Calculated properties

DFT (LDA) predicts that A15 V3Pd (No. 223) has an energy of formation of -0.2 eV per atom.